Computed values

Within r2SCAN+rVV10 with PBEsol's Born charges and ε∞, perovskite SrSnO3 ((001) film at +1% biaxial strain, space group Pnma, pseudocubic axes a ≤ b, single domain at 0 K and fixed strain) (remark: not checked against measurements) is found to have an out-of-plane ε_r between E = −1 and +1 MV/cm of 16.1, an out-of-plane induced polarization at 1 MV/cm of 1.33 μC/cm² and an out-of-plane W_st at 1 MV/cm of 0.68 J/cm³.
Within scalar-relativistic PBE0, an isolated pair of neutral Fe and Pb atoms (lowest electronic state found, classical scattering by the repulsive part of the potential, by centre-of-mass energy) (remark: not checked against measurements) is found to have a momentum-transport cross section for collisions at 100 eV of 4.82 Å², a momentum-transport cross section for collisions at 300 eV of 3.02 Å², a momentum-transport cross section for collisions at 1000 eV of 1.66 Å² and a momentum-transport cross section for collisions at 3000 eV of 0.918 Å².
Within r2SCAN+rVV10, oxygen-deficient Er-doped rutile TiO2 (2 Ti-site Er and 1 O vacancy in 8 f.u.) (lowest arrangement found, stress-free, space group Imm2, the ideal rutile cell's axes a ≤ b) (remark: this method missed its lab check; undoped rutile TiO2 comes out much too soft) is found to have a wavenumber of the soft transverse optical phonon polarised along a of 222 cm-1, a soft-mode frequency (E ∥ b) of 222 cm-1, a frequency of the c-polarised soft phonon of 122 cm-1, a ratio of the soft-mode dielectric strength to the ionic permittivity along a of 0.18, a relative weight of the soft mode in the phonon part of the permittivity (E ∥ b) of 0.18 and a relative contribution of the soft mode to the lattice dielectric constant along c of 0.21.
one Na atom on suspended single-layer 1H-TaS2 with one O substituting for S on the upper side was studied in RPBE on rev-vdW-DF2 geometries (remark: the same calculation in r2SCAN+rVV10 missed its lab check), where its E_b at the lowest-energy site, relative to the free atom (positive = bound) equals 2.88 eV, its transition-state energy relative to the isolated atom, for passage through the sheet equals 1.80 eV, its energy relative to an adatom on the pristine sheet at its deepest site equals -0.18 eV and its ΔE_TS for passing through the sheet (ref. adatom on pristine sheet) equals 4.49 eV.
the gas-phase dissociative ionization e⁻ + AlH(NHtBu) → AlH⁺ + NHtBu + 2 e⁻ was studied in CCSD(T)//ωB97X-D3(BJ) (remark: not checked against measurements), where its thermochemical reaction threshold ΔE(0 K) equals 11.09 eV.
An O atom (neighbours Ga at 1.91 Å (which has 5 O), Ga at 1.94 Å (4 O), Zn at 2.04 Å (4 O), In at 2.14 Å (6 O)) in non-crystalline In–Ga–Zn oxide with [In]:[Ga]:[Zn] = 1:2:1 (defect-free, quenched sample 4, 1 eV broadening, energy scale calibrated to ZnO's measured peak) was studied in LAK with a full core hole on r2SCAN geometries (remark: such values missed their lab check; a learned potential made the glass), where its O K-edge absorption threshold (taken at a cross-section of 0.25 Mb) equals 532.99 eV, its center of gravity of the O K-edge absorption from 528 to 548 eV equals 538.82 eV, its oxygen K-edge absorption peak energy (1st of 3 peaks) equals 534.8 eV, its O K-edge XAS peak position (peak 2 of 3) equals 543.0 eV and its O K-edge photoabsorption peak location (no. 3 of 3) equals 546.3 eV.
Within r2SCAN+rVV10, a C atom (bonded to O and W; one of 5 alike) of intact adsorbed W(CO)6 on monoclinic HfO2(-111) hydroxylated to 2.3 bridged and 2.3 terminal OH groups/nm² (coverage 0.76 per nm²) (remark: a bond of the surface opens) is found to have an interatomic distance between bonded C and O atoms of 1.17 Å, an interatomic distance between bonded C and W atoms of 1.99 Å and a vertical distance above the highest heavy atom of the adsorbate-free surface of 1.1 Å.
Within transition-state theory on r2SCAN+rVV10, the reaction O-H* + Hf(NMe2)4 → O-Hf(NMe2)3* + HNMe2 (Hf(NMe2)4 = tetrakis(dimethylamido)hafnium) at a full inhibitor layer of butyltrihydroxysilane (bound by Si(nBu)(OH)3 + H* → SiC4H11O2* + H2O; 2.8 per nm²) on amorphous SiO2 surface with an OH density of 4.1 nm⁻² (1.45 nm² cell, gas at 10 Pa) (remark: not checked against measurements; an unconfirmed saddle; one patch of a glass that a learned potential made; the slab has a lower form; with estimated vibrations) is found to have a log10 of the prefactor of the reaction from the adsorbed state in s⁻¹ at 250 °C of 13.1 and a log10 of the first-order rate constant for reaction of the adsorbed species, in s⁻¹, at 250 °C of 3.2.
An O atom (bonded to 1 In and 2 Ga at 1.79 to 2.20 Å) in non-crystalline In–Ga–Zn oxide with [In]:[Ga]:[Zn] = 2:2:1 (defect-free, quenched sample 1) was studied in HSE06 on r2SCAN geometries (remark: such values missed their lab check; a learned potential made the glass), where its ¹⁷O NMR quadrupolar coupling parameter C_Q equals 5.21 MHz.
Within transition-state theory on HSE06-D3(BJ)//r2SCAN+rVV10, the reaction WF6 → WF5* + F* at a full inhibitor layer of acetylacetone (enol) (bound by Hacac + NH2* → C5H7O2* + NH3; 3.4 per nm²), less one molecule per cell, on amorphous Si3N4 with 4.3 NH2 and 4.3 NH per nm² (1.16 nm² cell, gas at 10 Pa) (remark: not checked against measurements; an unconfirmed saddle; its edge-sharing tetrahedra may be unusually reactive; one patch of a glass that a learned potential made; the slab has a lower form; with estimated vibrations) is found to have a log10 of the first-order rate constant for reaction of the adsorbed species, in s⁻¹, at 400 °C of -0.2.
Within HSE06//r2SCAN+rVV10, the removal of one surface atom as AlCl3(g) on hydroxylated α-phase Al2O3(0001) with 15.3 bridging OH per nm², after replacing 10.2 OH per nm² with Cl (1.37 nm² cell) (remark: not checked against measurements; a rebuilt layer, which a real surface needn't reach; an upper bound) is found to have a removal energy of the most easily removed site found, with surface species providing any ligands of 0.85 eV.
The S(Si)–O(i) complex in diamond cubic Si (Fd-3m) (charge +1, spin 1/2, about C1 symmetry, nucleus: Si with 4 Si at 2.35 to 2.36 Å, 5.75 Å from the atom with the most spin) was studied in HSE06 (remark: the isotropic part lacks core polarization), where its isotropic ²⁹Si hyperfine parameter A_iso equals -27.8 MHz and its axial component b of the ²⁹Si hyperfine tensor (A∥ = a + 2b) equals -1.95 MHz.
Within LAK with a full core hole on r2SCAN geometries, an O atom (neighbours Ga at 1.83 Å (which has 4 O), Ga at 1.83 Å (5 O), Zn at 1.89 Å (4 O)) in amorphous In-Ga-Zn oxide (In:Ga:Zn = 1:3:2) (defect-free, quenched sample 4, 1 eV broadening, energy scale calibrated to ZnO's measured peak) (remark: such values missed their lab check; a learned potential made the glass) is found to have an O K-edge absorption threshold (taken at a cross-section of 0.25 Mb) of 533.01 eV, a center of gravity of the O K-edge absorption from 528 to 548 eV of 538.70 eV, an oxygen K-edge absorption peak energy (1st of 2 peaks) of 535.5 eV and an O K-edge XAS peak position (peak 2 of 2) of 539.3 eV.
gaseous CF2Cl2 (name: dichlorodifluoromethane) was studied in ωB97M-V//ωB97X-D3(BJ), where its Cl 3p weight in the added electron's orbital for the strongly elongated anion equals 46 %, its C 2p weight in the added electron's orbital for the strongly elongated anion equals 22 %, its C 2s weight in the added electron's orbital for the strongly elongated anion equals 18 %, its F 2p weight in the added electron's orbital for the strongly elongated anion equals 8 %, its share of the extra electron's orbital in the much stretched anion that lies outside the free atoms' occupied shells equals 5 % and its root-mean-square radius of the extra electron's orbital in the much stretched anion equals 1.9 Å.
K adatom on a free-standing 1T-HfSe2 monolayer with a nearest-neighbour Se divacancy across the layer, one vacancy in the top and one in the bottom face was studied in r2SCAN+rVV10 (remark: this method missed its lab check; the empty opening is metastable), where its E_b at the lowest-energy site, relative to the free atom (positive = bound) equals 2.44 eV, its transition-state energy relative to the isolated atom, for passage through the sheet equals -0.09 eV, its formation energy at the most stable site, referenced to bulk K equals -1.52 eV, its energy at the through-sheet saddle point with respect to bulk potassium equals 0.83 eV, its energy relative to an adatom on the pristine sheet at its deepest site equals 0.23 eV and its ΔE_TS for passing through the sheet (ref. adatom on pristine sheet) equals 2.57 eV.
Al(acac)(CH3)2 adsorbed on Al/Co-terminated CoAl(110) (acac: acetylacetonate) was studied in rev-vdW-DF2 (remark: this method missed its lab check on binding energies), where its G_ads (harmonic), 10 Pa, 200 °C equals -0.38 eV, its G_ads (harmonic), 10 Pa, 300 °C equals -0.01 eV and its G_ads (harmonic), 10 Pa, 400 °C equals 0.35 eV.
An In atom (bonded to 4 O; to 5 O without the defect; 3.63 Å from the defect) at interstitial H (charge +1; as a hydroxyl; nearest metals Ga at 2.4 Å, In at 2.7 Å, Ga at 3.0 Å, Ga at 3.0 Å and In at 3.1 Å) in amorphous oxide of In and Ga in the atomic ratio 1:1 was studied in r²SCAN (remark: such values missed their lab check, which had only other elements; a learned potential made the glass; the sign means little, as η is near 1), where its C_Q (e²qQ/h) of ¹¹⁵In equals -275 MHz and its asymmetry parameter of the nuclear quadrupole interaction equals 0.90.
the aqueous cleavage of the Si-Si bond of SiH2(SiH3)-SiH3 (a cluster model of silicon) by water (helped by ethylenediamine) (3 further explicit waters, etchant at 1 mol/L, associative path) was studied in r2SCAN-D4/SMD//B3LYP-D4 (remark: this method missed its lab check), where its ΔG of the reactant complex vs. separated reactants (25 °C) equals 25.1 kJ mol⁻¹, its Gibbs energy of activation for TS1 measured from the separated reactants (Si-O formation and H transfer, 25 °C) equals 67.6 kJ mol⁻¹, its Gibbs energy change from the separated reactants to the first intermediate (adduct) at 25 °C equals 60.0 kJ mol⁻¹, its Gibbs energy change from the separated reactants to transition state 2 (Si–Si bond scission) at 25 °C equals 75.4 kJ mol⁻¹, its ΔG(IM2) relative to isolated reactants (bond cleaved, new group on central atom, T = 25 °C) equals 59.2 kJ mol⁻¹ and its Gibbs free energy change ΔG from the free reactants to the 3rd intermediate (bond broken, central atom bearing a new group) at 25 °C equals 56.8 kJ mol⁻¹.
Within scalar-relativistic ωB97M-V, a pair of neutral Na and Ta atoms in vacuum (lowest electronic state found, head-on collision, by centre-of-mass energy) (remark: not checked against measurements; lacks spin-orbit coupling, which matters here) is found to have a distance of closest approach at 1 eV of 2.183 Å, a distance of closest approach at 3 eV of 1.921 Å, a distance of closest approach at 10 eV of 1.561 Å, a distance of closest approach at 30 eV of 1.280 Å and a distance of closest approach at 100 eV of 0.982 Å.
Within LAK on r2SCAN geometries, an O atom (neighbours Ga at 1.85 Å (which has 4 O), In at 2.19 Å (6 O), In at 2.23 Å (6 O), In at 2.63 Å (6 O); 3.93 Å from the defect) at an O vacancy (charge +2; the missing O was bonded to 2 Ga and 1 Zn; nearest metals Ga at 2.3 Å, Zn at 2.4 Å, Ga at 2.4 Å, Ga at 3.1 Å and In at 3.5 Å) in glassy InGaZnO4 (remark: such values missed their lab check; a learned potential made the glass) is found to have a ¹⁷O NMR quadrupolar coupling parameter C_Q of 3.84 MHz and an asymmetry parameter of the nuclear quadrupole interaction of 0.05.
Within harmonic transition-state theory on r2SCAN+rVV10//rev-vdW-DF2, the reaction SiBr2(CH3)2* → SiBr2CH3* + CH3* on Mo(110) (remark: the same calculation in rev-vdW-DF2 missed its lab check on barriers; the path may rise further; only an estimate, as no saddle converged; further bonds break past the saddle) is found to have a base-10 logarithm of the forward reaction rate constant in s⁻¹ at 200 °C of 11.0, a base-10 logarithm of the forward reaction rate constant in s⁻¹ at 300 °C of 11.2, a base-10 logarithm of the forward reaction rate constant in s⁻¹ at 400 °C of 11.4, a base-10 logarithm of the per-site reverse rate constant in s⁻¹ at 300 °C and unit coverages of 9.5 and a log10 of the probability of reaction per surface impingement from the gas at 300 °C of 0.0.
Within transition-state theory with Eckart tunneling on CCSD(T)//ωB97X-D3(BJ), the gas-phase insertion pathway from Al(CH3)2Cl + SiH2 to Al(SiH2Cl)(CH3)2 (remark: the same calculation in ωB97M-V missed its lab check on rates; in ωB97M-V at 300 °C it's limited by collisions, so only an upper bound; overstated, as the saddle lies below the reactants; may be far slower at low pressure) is found to have a log10 k_HPL at 100 °C (k in cm³/molecule/s) of -9.3, a log10 k_HPL at 200 °C (k in cm³/molecule/s) of -9.3, a log10 k_HPL at 300 °C (k in cm³/molecule/s) of -9.2 and a log10 k_HPL at 400 °C (k in cm³/molecule/s) of -9.2.
An O atom (bonded to 2 In, 1 Ga and 1 Zn; 3.42 Å from the defect) at an O vacancy (charge 0; the missing O was bonded to 2 In, 1 Ga and 1 Zn; nearest metals Zn at 1.4 Å, In at 2.3 Å, In at 2.4 Å, Ga at 2.4 Å and Zn at 3.5 Å) in non-crystalline In–Ga–Zn oxide with [In]:[Ga]:[Zn] = 2:1:1 was studied in LAK on r2SCAN geometries (remark: such values missed their lab check; a learned potential made the glass; it may ionize in a larger cell), where its ¹⁷O NMR quadrupolar coupling parameter C_Q equals -2.33 MHz.
Within scalar-relativistic r2SCAN, a pair of neutral H and Ar atoms in vacuum (lowest electronic state found, the interaction energy over the bare nuclei's repulsion) (remark: not checked against measurements) is found to have an interatomic screening function at 0.6 Å separation of 0.0927, an interatomic screening function at 0.7 Å separation of 0.0644, an interatomic screening function at 0.8 Å separation of 0.0459, an interatomic screening function at 0.9 Å separation of 0.0339, an interatomic screening function at 1 Å separation of 0.0259 and an interatomic screening function at 1.1 Å separation of 0.0204.
Fe(i) in 4H-SiC (4H polytype, charge +1, spin 3/2, about C3v symmetry, nucleus: Si with 4 C at 1.81 to 2.01 Å and 1 Fe at 2.15 Å, 2.15 Å from the atom with the most spin, mean of 3 alike) was studied in DD-PBE0 on HSE06 geometries, where its Voronoi spin population of the atom equals 0.014 electrons.
a Janus Te–Mo–S monolayer (H-MoSTe) placed Te face down on single-layer WSe2 with the AbA CbC stacking pattern (sites lettered from the bottom, anions in capitals, strained to a common lattice) was studied in LDA (remark: not checked against measurements), where its E − E(AbA BaB) equals 51.94 meV per unit cell, its interlayer distance between facing atomic planes equals 3.513 Å, its potential step ΔV (upper minus lower vacuum) equals -1298.4 mV, its rigid-layer shear mode frequency equals 6.4 cm-1 and its interlayer breathing mode frequency in the rigid-layer approximation equals 22.4 cm-1.
Within RPBE//rev-vdW-DF2, the reaction CHNH* → CH* + NH* on Co/Si-terminated CoSi2(110) is found to have an energy barrier for the surface reaction from the adsorbed initial state of 1.14 eV.
Within PBEsol, AlN (wurtzite), Mg content 37.5% and Mo content 12.5% of cation sites (stress-free, one quasi-random Al24Mg18Mo6N48 cell) (remark: the same calculation in HSE06 missed its lab check; an electronic state is unsure) is found to have a calculated E_g (counting any defect levels) of 0.02 eV.
An In atom (bonded to 6 O at 2.06 to 2.42 Å) in non-crystalline In–Ga–Zn oxide with [In]:[Ga]:[Zn] = 3:1:2 (defect-free, quenched sample 1) was studied in LAK on r2SCAN geometries (remark: such values missed their lab check, which had only other elements; a learned potential made the glass), where its C_Q (e²qQ/h) of ¹¹⁵In equals -228 MHz.
the reaction C2H5* + O* → CH3CH* + OH* on Cu(111) was studied in harmonic transition-state theory on r2SCAN+rVV10//rev-vdW-DF2 (remark: the same calculation in rev-vdW-DF2 missed its lab check on barriers), where its log10 of the site-normalized forward rate constant in s⁻¹ at unit coverages, 200 °C equals 2.1, its log10 of the site-normalized forward rate constant in s⁻¹ at unit coverages, 300 °C equals 4.0, its log10 of the site-normalized forward rate constant in s⁻¹ at unit coverages, 400 °C equals 5.3 and its base-10 logarithm of the per-site reverse rate constant in s⁻¹ at 300 °C and unit coverages equals 3.9.
Within HSE06, a C atom (bonded to 3 C at 1.57 to 1.58 Å; 0.0 Å from the defect's centre; 1.1 Å into the 4H-SiC from the interface at the Si face (0001) of 4H-SiC) at a C dangling bond (backed by three C, a C on a Si site of the top layer) (charge 0; spin moment 1 μB; 1.1 Å into the 4H-SiC from the interface at the Si face (0001) of 4H-SiC) in a stack of SiO2/4H-SiC (polar faces, model 4) (remark: one small model of the interface) is found to have a C IAO charge (ground state) of 0.01 e.
Within B3LYP-D4/C-PCM, the second transition state of Sc-O bond rupture in the wet etching of Sc2O3 by aqueous HF2⁻ (cluster model Sc(OH)F(H2O)-OSc(OH)2(H2O)) (3 further explicit waters, etchant at 1 mol/L, a path on which the metal first binds the new group; at this point: Sc-F forms) is found to have a Sc–O distance to the leaving group of 2.132 Å, a magnitude of the imaginary wavenumber of 92 cm-1, a forming Sc–F bond distance of 3.036 Å and a ∠(incoming group···central atom–leaving group) of 77 deg.